Simulation summary

Task: estimate the EAM (force field) result for Ti8Pd2CoCu (C2/m).
Answer: bulk modulus 127 GPa

Q: What does r2SCAN meta-GGA give for hexagonal CdPdLa (P6̄2m)?
A: The volume is 23.9 Å³ per atom.

Task: estimate the r2SCAN meta-GGA result for monoclinic BiAu₄Ca₂Ba₂Sb₃ (Cm).
Answer: density 8.308 g/cm³, mean distance to the nearest neighbour 2.966 Å, lattice constant a 19.38 Å, lattice constant b 4.751 Å, lattice constant c 8.235 Å and β of the conventional cell 115.1 °

Task: estimate the PET-OMat-S (machine-learned potential) result for Fe5Sb4 (I4/m).
Answer: elastic constant C44 38.56 GPa, Poisson's ratio (Hill average) 0.324, longitudinal speed of sound in a polycrystal 3.625 km/s, transverse speed of sound in a polycrystal 1.850 km/s and elastic Debye temperature 235.2 K

Q: What does r2SCAN+rVV10 give for neutral V_Co in tetragonal MnCoCaGe₂ (I4̄m2) (25-site supercell)?
A: The largest spin moment on one atom is 3.427 μB.

Task: estimate the PET-OMAD-S (machine-learned potential) result for Y substituting for In in chalcopyrite CuInSe2 (I-42d) (1 in 8).
Answer: substitution energy -2.31 eV

Q: What does DFT-LDA give for the (110) surface of BaPt2Sb2 (C2/m) (19.1 Å film)?
A: The work function is 3.72 eV.

Task: estimate the HSE06 hybrid DFT result for a (100)-oriented orthorhombic ZnCdO₂ surface (Pna2₁) (film 8.8 angstroms in thickness).
Answer: calculated band gap 1.88 eV

Task: estimate the r2SCAN meta-GGA result for the (100) surface of TaRu2Ge (I4/mmm) (6.2 Å film).
Answer: mean distance to the nearest neighbour 2.607 Å, distance between the film's outermost nuclei 4.436 Å and shortest distance between two atoms 2.585 Å

Q: What does HSE06 hybrid DFT give for a (111)-oriented cubic In₂Pd surface (Fm3̄m) (film 18.3 angstroms in thickness)?
A: The calculated band gap is 0.00 eV.

Task: estimate the optB86b-vdW result for a 2D sheet of hexagonal ZrSeTe (P6₃mc) (2-layer-thick film).
Answer: work function 5.04 eV

Q: What does optB86b-vdW give for a (100)-oriented tetragonal RuNiCaGe₂ surface (I4̄m2) (film 6.0 angstroms in thickness)?
A: The calculated band gap is 0.00 eV.

Q: What does DFT-LDA give for a (010) film of Co2Ni3As2 (about 11 Å thick (on the ordered crystal's own axes))?
A: The density of states within about 0.2 eV of the Fermi level is 1.101 states/eV per atom, the spin polarisation near the Fermi level is -28.30 % and the largest spin moment on one atom is 1.203 μB.

Q: What does HSE06 hybrid DFT give for monoclinic ScNaGe₂O₆ (C2/c)?
A: The calculated band gap is 5.65 eV.

Task: estimate the DFT (PBEsol) result for a (100)-oriented monoclinic InNiCoSb surface (P2₁) (film 14.6 angstroms in thickness).
Answer: work function 4.42 eV

Q: What does HSE06 hybrid DFT give for a (001)-oriented monoclinic InPdBa surface (C2/m) (film 5.7 angstroms in thickness)?
A: The calculated band gap is 0.00 eV.

Q: What does DFT (PBEsol) give for orthorhombic Cd₄PbTe₅ (Imm2)?
A: The formation energy is -0.31 eV per atom.

Task: estimate the DFT (PBEsol) result for cubic Cs₂GeBr₆ (Fm3̄m).
Answer: volume 33.6 Å³ per atom

Q: What does r2SCAN meta-GGA give for a (112̄0)-oriented rhombohedral Al₃Ga₂P₅ surface (R3m) (film 3.9 angstroms in thickness)?
A: The ionization energy is 6.12 eV.

Q: What does DFT (PBEsol) give for a neutral vanadium antisite on the Cu site in tetragonal CuIr₉V₂ (P4/mmm) (48-atom cell, chemical potentials of the pure elements)?
A: The formation energy is -2.55 eV.

Task: estimate the DFT (PBEsol) result for Na substituting for Ir in NbIr3 (Pm-3m) (1 in 24).
Answer: density of states within about 0.4 eV of the Fermi level 0.482 states/eV per atom

Q: What does HISS give for S substituting for Br (site 1 of 2) in Tl2PdFBr3 (Amm2) (1 in 12)?
A: The calculated gap between filled and empty levels is 0.977 eV, the net spin moment of the cell is 1 μB and the largest spin moment on one atom is 0.489 μB.

Task: estimate the DFT (PBEsol) result for O substituting for N (site 1 of 2) in Hf2ZrN2 (R3m) (1 in 14).
Answer: substitution energy -1.43 eV

Task: estimate the r2SCAN-L result for neutral V_Mo in tetragonal MoNb₃ (P4/mmm) (32-site supercell).
Answer: density of states within about 0.4 eV of the Fermi level 1.173 states/eV per atom

Q: What does DFT (PBEsol) give for orthorhombic SnAg₂Se₃ (Cmc2₁)?
A: The bulk modulus is 52 GPa.

Task: estimate the PBEsol+DMFT result for hexagonal GaPtTi (P6₃/mmc).
Answer: calculated band gap 0.00 eV

Q: What does RS-DDH give for monoclinic calcium tellurate (CaTeO₄) (P2/c)?
A: The calculated widest gap near the Fermi level is 4.776 eV and the calculated gap between filled and empty levels is 4.776 eV.

Q: What does r2SCAN meta-GGA give for a (100)-oriented tetragonal La₂Mg₅Ca surface (I4/mmm) (film 12.4 angstroms in thickness)?
A: The density of states within about 0.2 eV of the Fermi level is 0.896 states/eV per atom.

Task: estimate the r2SCAN meta-GGA result for Gd_La in tetragonal PdLaSi (I4₁md) (25% Gd doping).
Answer: density of states within about 0.4 eV of the Fermi level 0.589 states/eV per atom, spin polarisation near the Fermi level 2.65 %, net spin moment of the cell 7.226 μB and largest spin moment on one atom 7.145 μB

Q: What does r2SCAN meta-GGA give for Nb6InS8 (P3)?
A: The density of states within about 0.4 eV of the Fermi level is 0.288 states/eV per atom.

Q: What does HSE06 hybrid DFT give for the (0001) surface of Fe7Co2 (P-3m1) (21.8 Å film) (remark: doubtful: the cells may be in different spin or electronic states, so their differences needn't come from the stated change)?
A: The density of states within about 0.2 eV of the Fermi level is 0.248 states/eV per atom, the spin polarisation near the Fermi level is -28.66 % and the largest spin moment on one atom is 3.166 μB.

Task: estimate the r2SCAN meta-GGA result for a (100)-oriented orthorhombic CdRb₂FCl₃ surface (Immm) (film 11.1 angstroms in thickness).
Answer: electron affinity 2.32 eV